Calculated properties

## amorphous InGaZnO4 (cooled at 270 K/ps), Zn atom (bonded to 4 O at 1.96 to 2.02 Å), defect-free, quenched sample 1
LAK on r2SCAN geometries results
remark: such values missed their lab check; a learned potential made the glass
C_Q(⁶⁷Zn): 19.7 MHz